First-principles data

Si (Fd-3m) doped with 0.781 at.% substitutional V (3.9×10²⁰ cm⁻³), neutral dopants in a periodic supercell, undoped r2SCAN lattice parameters, without SOC by TASK on r2SCAN geometries (remark: not checked against measurements; its carriers are neither clearly free nor bound; the valence band edge is ill-defined) -> ΔE_VBM (doped − undoped, lowest sublevel, minority spin) -0.358 eV, minority-spin spectral weight carried by the lowest level arising from the splitting of the valence band maximum (VBM) 15 %, energy shift on doping of the second-lowest component of the split valence band maximum in the minority-spin channel 0.079 eV, spectral weight of the second-lowest minority-spin level derived from the valence-band edge 82 %
polar orthorhombic (Pca21) HfO2 with Y on 12.5% of the cation sites and Mo on 6.25% of the cation sites, zero external stress, one special quasi-random Hf26Y4Mo2O64 cell, domain-wall-free switching with interchange of the spacer and polar layers by HSE06 on r2SCAN+rVV10 geometries (remark: another path to the same state is lower) -> calculated band gap (at the transition state) 3.35 eV
amorphous InGaZnO4 (cooled at 3 K/ps), O atom (neighbours Zn at 1.96 Å (which has 5 O), Zn at 1.99 Å (4 O), Zn at 2.00 Å (4 O), In at 2.21 Å (6 O)), defect-free, quenched sample 6, 1 eV broadening, energy scale calibrated to ZnO's measured peak by r2SCAN with a full core hole (remark: such values missed their lab check; a learned potential made the glass) -> O K-edge absorption onset at a cross section of 0.25 Mb 531.75 eV, intensity-weighted mean energy of the O K-edge absorption (528–548 eV) 538.60 eV, energy of the 1st of 3 peaks in the oxygen K-edge X-ray absorption spectrum 533.9 eV, O K-edge photoabsorption peak location (no. 2 of 3) 537.4 eV, oxygen K-edge NEXAFS peak position (3rd peak out of 3) 539.5 eV
α-cristobalite SiO2(101) surface with 4.9 single silanol groups per nm², band of the O-H stretch of weakly hydrogen-bonded OH bonded to Si (the lower in wavenumber of 2 such; one mode per cell) at the reacting site before the step In-O-H* + HfCl4 → In-O-HfCl3* + HCl (earlier: InMe3 binds at O-H and loses Me as CH4, then H2O replaces the grafted group's Me with OH, releasing CH4 (twice)), simulation cell of 1.6 nm² by r2SCAN+rVV10 (remark: such values missed their lab check in r2SCAN+rVV10; rough for a hydrogen-bonded group) -> ν_anh (Morse estimate) 3519 cm-1